First-principles data

[PBEsol] uranium oxyselenide (space group P4/nmm, tetragonal): PBEsol energy gap between non-f states at the valency found in the Hubbard-I limit = 1.1 eV
[PBEsol] EuYAl₄ (space group F4̄3m, cubic): PBEsol energy gap between non-f states at the valency found in the Hubbard-I limit = 0.0 eV
[PBEsol] NpCu₂As₂ (space group P3̄m1, trigonal): PBEsol energy gap between non-f states at the valency found in the Hubbard-I limit = 0.0 eV